## CoSi2 deposited by thermal ALD on Co/Si-terminated CoSi2(110), Co(Me-amd)2 then SiHCl3 then H2, doses: 10 Pa for 2 s then 100 Pa for 10 s then 100 Pa for 10 s, with 5 s purges, Me-amd: N,N'-dimethylacetamidinate
a mean-field microkinetic model on rev-vdW-DF2 (worse than guessing on published processes) results
remark: this model missed its lab check; the model has no sink for the precursor's carbon, so any that stays limits growth; self-limited growth, off the film's composition, with solid Si3N4 favoured
net GPC (Co, 200 °C): 0.52 atoms/nm²
net GPC (Si, 200 °C): 0.52 atoms/nm²

## thermal Co ALD on Co(0001) (Co(acac)2 + Si2H6), doses: 10 Pa for 2 s then 100 Pa for 10 s, with 5 s purges, acac: acetylacetonate
a mean-field microkinetic model on rev-vdW-DF2 (worse than guessing on published processes) results
remark: this model missed its lab check; may miss an oxide, with no Hubbard U; the model has no sink for the precursor's carbon, so any that stays limits growth; saturation is unsure, as dense layers rebuild the surface; no growth of Co, with solid SiO2 favoured; that may be false, as this functional puts deposition too far uphill
net GPC (Co, 100 °C): 0.00 atoms/nm²